{"formula": "SnZnTi₆", "sg": "Pm-3", "xc": "HSEsol", "minimum optical phonon frequency ω_min at the Γ point (imaginary modes negative) [cm-1]": 121.9}
{"formula": "ordered Ga₀.₇₅Al₀.₂₅As₀.₇₅Sb₀.₂₅", "sg": "R3m", "xc": "DFT-PBEsol", "minimum optical phonon frequency ω_min at the Γ point (imaginary modes negative) [cm-1]": 41.37, "average lattice thermal conductivity at 300 K [W/m·K]": 21.66, "phonon thermal conductivity perpendicular to the c-axis at 300 K [W/m·K]": 24.67, "direction-averaged lattice contribution to the thermal conductivity at 300 K with every element isotopically pure [W/m·K]": 22.04}